Computed values

r2SCAN gives UFeAs2 (P4/nmm, no. 129) a −ΔE for reaction with Mg(s) of 1.08 eV per Mg atom and a mass of Mg taken up in step 1 relative to initial sample mass of 7.6 %.
r2SCAN+rVV10 with HSE06 band edges predicts that C2/c Ta2O5(100) on P42/mbc SeO2(100) has a valence band discontinuity ΔE_v (positive if higher in Ta2O5) of 0.995 eV and a conduction band discontinuity ΔE_c (positive if higher in Ta2O5) of 0.665 eV.
r2SCAN+rVV10 gives TiN(001) on YAlO3(100) (orthorhombic perovskite structure) (remark: this method failed a lab check: a work of adhesion's change between two substrates) a work of separation W_sep of 1.38 J/m^2, a work of adhesion W_ad (at most 2γ_metal) of 1.38 J/m^2 and a wetting angle of 103 deg.
r2SCAN+rVV10 with HSE06 band edges gives a Cr5B3(001)/Cu3VSe4(100) stack (remark: this method failed a lab check: a barrier's change between two metals on one substrate) an electron Schottky barrier of 0.648 eV and a hole Schottky barrier of 1.05 eV.
r2SCAN+rVV10 gives CdTe(110)/HgCdO2(100) a work of separation W_sep of 0.711 J/m^2, a shortest interatomic distance across the interface of 2.28 Å and an interface dipole potential of 0.295 eV.
r2SCAN predicts that the Pt2Ge/ZnSe(001) interface has an interfacial energy σ of 1.10 J/m^2.
r2SCAN+rVV10 gives Pr(0001)/LaSb(100) a work of separation W_sep of 1.60 J/m^2, a shortest interatomic distance across the interface of 3.32 Å and a work function of Pr minus that of LaSb of -0.544 eV.
r2SCAN+rVV10 predicts that P63/mmc Mg(0001) on I4/m Ti5Se4(100), fit 4 has a work of separation W_sep of 0.581 J/m^2, a shortest interatomic distance across the interface of 2.57 Å and a work function of Mg minus that of Ti5Se4 of 0.383 eV.
r2SCAN predicts that La4PS3 (I4/mmm, no. 139) has a modulus of elasticity in shear of 46 GPa and a modulus of elasticity of 116 GPa.
r2SCAN+rVV10 with HSE06 band edges gives a PdCoO2(01-12)/CdTe(100) stack (remark: this method failed a lab check: a barrier's change between two metals on one substrate) an electron Schottky barrier of 0.523 eV and a hole Schottky barrier of 0.768 eV.
r2SCAN+rVV10 gives FeAl3Si2(001)/Au(111) a work of separation W_sep of 3.20 J/m^2, a shortest interatomic distance across the interface of 2.44 Å and a work function of FeAl3Si2 minus that of Au of -0.650 eV.
HSE06 with r2SCAN's spin-orbit shift predicts that the W0.5Mo0.5S2/PtSeS vdW heterojunction has a calculated band gap of PtSeS of 2.11 eV and a calculated band gap of W0.5Mo0.5S2 of 2.05 eV.
r2SCAN+rVV10 predicts that TiO2(100) (P42/mnm)/NaI(100) has a work of separation W_sep of 0.443 J/m^2, a shortest interatomic distance across the interface of 2.33 Å and an interface dipole potential of 0.498 eV.
r2SCAN+rVV10 gives Na(110)/Nb5Ge3(101) a work of separation W_sep of 1.24 J/m^2, a shortest interatomic distance across the interface of 2.85 Å and a work function of Na minus that of Nb5Ge3 of -1.20 eV.
r2SCAN+rVV10 gives Li2CN2(101)/LaOF(101) a work of separation W_sep of 0.756 J/m^2, a shortest interatomic distance across the interface of 1.85 Å and an interface dipole potential of -0.0989 eV.
r2SCAN+rVV10 gives Ir(111) on Ta2O5(111) (B-type pentoxide structure) a separation between the metal and substrate slabs of 1.93 Å.
r2SCAN+rVV10 with HSE06 band edges gives Ba2PbO4(110) on a CaPdF6(01-12) substrate a valence band discontinuity ΔE_v (positive if higher in Ba2PbO4) of 3.06 eV and a conduction band discontinuity ΔE_c (positive if higher in Ba2PbO4) of 1.04 eV.
r2SCAN predicts that NiV on amorphous Al2O3 (remark: a learned potential made the glass; this method failed a lab check: effective work function on HfO₂) has an effective metal work function of 4.28 eV.
r2SCAN+rVV10 gives Fm-3m MgS(100) on Pnma Ca2Sn(001) a work of separation W_sep of 0.612 J/m^2, a shortest interatomic distance across the interface of 2.90 Å and an interface dipole potential of -0.0233 eV.
r2SCAN+rVV10 gives V3B2(100)/Sr2In2O5(100) a shortest interatomic distance across the interface of 1.75 Å.
r2SCAN+rVV10 gives F-43m GaAs(110) on Fd-3m Si(100), fit 4 a work of separation W_sep of 1.63 J/m^2, a shortest interatomic distance across the interface of 2.38 Å and an interface dipole potential of -0.264 eV.
r2SCAN+rVV10 with HSE06 band edges predicts that an Al(100)/Cu2CdGeTe4(001) stack (remark: this method failed a lab check: a barrier's change between two metals on one substrate) has an electron Schottky barrier of 0.0949 eV and a hole Schottky barrier of 0.430 eV.
r2SCAN+rVV10 with HSE06 band edges predicts that BaTe(100) on a Si(100) substrate, lattice match 3 has a valence band discontinuity ΔE_v (positive if higher in BaTe) of -1.12 eV and a conduction band discontinuity ΔE_c (positive if higher in BaTe) of -0.195 eV.
r2SCAN+rVV10 gives Fm-3m Cu(111) on I-42m Zr3GeO8(103), fit 2 (remark: this method failed a lab check: work of separation) a work of separation W_sep of 1.42 J/m^2.